crystal, space group, theory, remark, ΔH_mix relative to Al5N2PAs2 (Imm2) and Al5N2PSb2 (Imm2) [meV/atom]
Al5N2PSbAs, Cm, OFR2, doubtful: it includes the strain energy of another functional's geometry, 18.27